Simulation summary

## RuNiAl2 (space group P4/mmm)
PBEsol results
V/N: 12.5 Å^3/atom